Simulation summary

| Formula | Symmetry | System | Method | Remark | Result | measured |
|---|---|---|---|---|---|---|
| Al7In2Ni6 | R3, No. 146 | - | DFT (LDA) | - | calculated band gap 0.0 eV | - |
| anticotunnite Na2S | - | - | DFT-HSE06 | - | calculated smallest direct gap 3.146 eV | - |
| As2BaGa2 | P21/c, No. 14 | (010) surface plane, 5.1 Å thick film | DFT-PBE | - | electron affinity 2.7 eV | - |
| Fe2CoNi | Imm2 | - | DFT-r2SCAN | - | density of states within about 0.2 eV of the Fermi level 0.829 states/eV per atom; mean Fermi velocity 2.874 10⁵ m/s; spin polarisation near the Fermi level -68.94 %; largest spin moment on one atom 2.846 μB | - |
| Pb2SeTe | P-1, No. 2 | (001) surface plane, 14.5 Å thick film | DFT (LDA) | - | electron affinity 3.7 eV | - |
| SSeZn2 | P3m1, No. 156 | (11-20) surface plane, 5.8 Å thick film | PBE+D4 | - | ionization potential 6.1 eV | - |
| Ag4Bi4SSe7 | R3m, No. 160 | neutral silver-site vacancy (V_Ag) (next to 1 S and 5 Se), pure-element reservoirs, 32-atom supercell | PET-MAD-S 1.6 (machine-learned potential) | - | defect formation energy 0.0 eV | - |
| In2SbBi | P21/m | (010) surface, 9.7 Å film | DFT-PBEsol | doubtful | density of states within about 0.2 eV of the Fermi level 0.368 states/eV per atom | - |
| NbS2 | P42/mnm, No. 136 | - | DFT-PBE | doubtful: it includes the strain energy of another functional's geometry | energy of formation -0.9 eV per atom | NbS2 (phase not stated): formation enthalpy = -356 kJ/mol, or -1.23 eV/atom (298.15 K) |
| Mg2BeCd2Te5 | Cm | As substituting for Te (site 3 of 5), 1 in 15 | DFT-PBEsol | doubtful: it includes the strain energy of another functional's geometry | substitution energy 1.6 eV | - |
| In6Ga6As2PSb9 | P1 | - | DFT-r2SCAN | - | energy of mixing from In2Ga2AsSb3 and In2Ga2PSb3 in the Cm structure 0.227 meV/atom | - |
| GeSiW | I4mm, No. 107 | (100) surface plane, 6.5 Å thick film | DFT-PBEsol | - | mean distance to the nearest neighbour 2.576 Å; distance between the film's outermost nuclei 5.121 Å; shortest distance between two atoms 2.525 Å | - |
| TiSnGe4Si2O16 | Pmm2 | - | DFT (LDA) | doubtful: it includes the strain energy of another functional's geometry | energy of mixing from SnGe2SiO8 and TiGe2SiO8 in the Pmmn structure 3.064 meV/atom | - |
| BrNSr2 | R-3m, No. 166 | carbon dopant on a nitrogen site (C_N), 1-in-7 replacement | PBEsol+D3(BJ) | doubtful: it includes the strain energy of another functional's geometry | substitution energy 4.2 eV | - |
| MgO2Zn | Pmn21, No. 31 | neutral magnesium-site vacancy (V_Mg), pure-element reservoirs, 32-atom supercell | DFT (LDA) | doubtful: it includes the strain energy of another functional's geometry | defect formation energy 8.8 eV | - |
| AsLiMn | P4/nmm, No. 129 | (100) surface plane, 7.6 Å thick film | DFT (LDA) | not the ground state | density of states within about 0.2 eV of the Fermi level 0.617 states/eV per atom; spin polarisation near the Fermi level -37.95 %; largest spin moment on one atom 2.843 μB | - |